DFT results

r²SCAN+rVV10 predicts that MoSe$_4$Cl (P$\bar{1}$, no. 2) has a conduction-band effective mass of 0.71 m₀.
r²SCAN+U predicts that TiMg$_{14}$CaO$_{16}$ (P4/mmm, no. 123) has a conduction-band effective mass of 0.37 m₀.
r²SCAN+U predicts that ZrCrF$_6$ (I4/mmm, no. 139) has a conduction-band effective mass of 1.80 m₀.
r²SCAN+rVV10 gives Ag$_3$PSe$_4$ (I$\bar{4}$2m, no. 121) a conduction-band effective mass of 0.13 m₀.
DFT (r2SCAN) gives Zn$_3$Rb$_2$F$_8$ (C2/m, no. 12) a conduction-band effective mass of 0.54 m₀.
r²SCAN+U gives 9R-barium manganite a conduction-band effective mass of 8.40 m₀.
r²SCAN+rVV10 predicts that Hf$_2$TeS$_6$ (C2/m, no. 12) has a conduction-band effective mass of 0.58 m₀.
DFT (r2SCAN) gives apatite-type barium chlorovanadate a conduction-band effective mass of 15.00 m₀.
r²SCAN+rVV10 predicts that (H$_3$O)Br·H$_2$O (P2$_1$/c, no. 14) has a conduction-band effective mass of 0.39 m₀.
DFT (r2SCAN) gives zinc thiogallate (P$\bar{4}$2m, no. 111) a conduction-band effective mass of 0.25 m₀.
r²SCAN+U gives MgV3(P2O7)2 (P21/c) a conduction-band effective mass of 0.58 m₀.
DFT (r2SCAN) predicts that ordered Ba$_{1.5}$Sr$_{0.5}$Si (Pmc2$_1$, no. 26) has a conduction-band effective mass of 0.61 m₀.
DFT (r2SCAN) gives YScGe2O7 (C2) a conduction-band effective mass of 0.50 m₀.
r²SCAN+rVV10 predicts that C16H17IO3 (P-1) has a conduction-band effective mass of 6.10 m₀.
r²SCAN+rVV10 gives CsLiMgS2 (I-4m2) a conduction-band effective mass of 0.47 m₀.
r²SCAN+U+rVV10 predicts that MnK$_2$GeBr$_6$ (R$\bar{3}$, no. 148) has a conduction-band effective mass of 0.58 m₀.
r²SCAN+U gives BiFeAs$_2$O$_8$ (I$\bar{4}$m2, no. 119) a conduction-band effective mass of 23.00 m₀.
r²SCAN+rVV10 gives C$_{18}$H$_{28}$N$_2$O$_2$ (P$\bar{1}$, no. 2) a conduction-band effective mass of 2.80 m₀.
DFT (r2SCAN) predicts that Ba$_2$Cu$_7$As$_6$O$_{24}$ (P$\bar{1}$, no. 2) has a conduction-band effective mass of 20.00 m₀.
DFT (r2SCAN) gives Ba2HfTiS6 (Fm-3m) a conduction-band effective mass of 0.29 m₀.
r²SCAN+U+rVV10 gives FeLiBr$_4$ (I$\bar{4}$, no. 82) a conduction-band effective mass of 28.00 m₀.
DFT (r2SCAN) predicts that Os$_2$Mg$_4$LiH$_{13}$ (P6$_3$/mmc, no. 194) has a conduction-band effective mass of 0.93 m₀.
DFT (r2SCAN) gives NaTlW2O8 (P2/c) a conduction-band effective mass of 4.50 m₀.
r²SCAN+rVV10 predicts that In$_4$Br$_7$ (C2/c, no. 15) has a conduction-band effective mass of 0.84 m₀.